Calculated properties

crystal & space group & system & experiment & method & remark & computed energy band gap [eV] \\
\hline
Hf3SiO8 & Cmmm & - & - & SCAN & - & 3.26 \\
Bi2SSeTe & #160 & - & - & LDA (VWN) & - & 0.69 \\
orthorhombic ordered AgGa$_{0.5}$Al$_{0.5}$S$_2$ & Ama2, no. 40 & - & - & HSEsol & - & 0.89 \\
monoclinic PdNiSi$_2$ & P2$_1$, no. 4 & - & - & TPSS & - & 0.00 \\
HfSiO4 & F-43m & - & HfSiO4 (amorphous): band gap = 6.0 eV & TPSS & - & 5.21 \\
tetragonal BaPbTi$_2$O$_6$ & P4/mmm, no. 123 & cell parameters taken from SrPbTi$_2$O$_6$ & - & PBE+U & - & 2.23 \\
monoclinic Ag$_5$Ti$_2$F$_{13}$ & C2/m, no. 12 & +0.5% biaxial strain parallel to (001) & - & HSE06 & - & 3.58 \\
orthorhombic ScNbSn$_2$ & Pmn2$_1$, no. 31 & - & - & PBE & - & 0.00 \\
HgZnSn2O6 & R3 & - & - & PBE0@PBE & - & 2.67 \\
zinc-blende Si$_{0.5}$Ge$_{0.5}$ & - & (110) in-plane biaxial strain of +1.6%, no out-of-plane cell relaxation & Si0.5Ge0.5 (alloy, amorphous): optical gap = 1.43 eV (film, hydrogenated a-Si,Ge:H, about 50 at.% Ge, magnetron sputtered, Tauc plot) & PBE0@PBE & - & 1.62 \\
Sn8S3Se3Te2 & Pm & +1.5% uniaxial strain along [100] & - & HSE06@PBE & doubtful: the k-points may have missed a band edge, or a crossing of bands & 0.73 \\
cubic ordered Ge$_{0.5}$Si$_{0.5}$O$_2$ & F$\bar{4}$3m, no. 216 & - & - & PBEsol+U & - & 4.29 \\
monoclinic ordered PbS$_{0.25}$Se$_{0.5}$Te$_{0.25}$ & C2/m, no. 12 & -1% uniaxial deformation along [010] & - & PBE & - & 0.33 \\
rutile stannic oxide & - & +1.5% uniaxial deformation along [001] & unstrained SnO2 (rutile, P42/mnm): band gap = 3.7 eV (0 K) & GLLB-SC & - & 2.47 \\
tetragonal Li$_2$CdSiTe$_4$ & I$\bar{4}$, no. 82 & shear strain of +2.25% between the [100] and [001] directions & - & PW91 & - & 1.63 \\
cubic ordered BeSe$_{0.25}$S$_{0.75}$ & P$\bar{4}$3m, no. 215 & - & - & revPBE+D3(BJ) & - & 2.60 \\